Within DFT (r2SCAN), a Zn atom (bonded to 4 O; 3.99 Å from the defect) at an O vacancy with one H 2.6 Å away (charge -1; as H on metal; the missing O was bonded to 2 In and 1 Zn; the metals nearest to the vacant site are Zn at 1.7 Å, In at 1.7 Å, In at 1.9 Å, In at 3.2 Å and Zn at 3.7 Å) in amorphous In-Zn oxide (In:Zn = 1:2) (remark: not checked against measurements; a learned potential made the glass; metals trap two of the electrons, and in HSE06 such forms are almost never as stable as charge +1; without the cell's charged background, about 0.2 eV higher per unit of positive charge; with the core hole its sign may differ) is found to have an initial-state Zn 1s binding-energy shift (relative to its element's mean in the defect-free film) of 0.10 eV and an initial-state Zn 1s binding-energy shift (relative to the same atom without the defect) of 0.01 eV.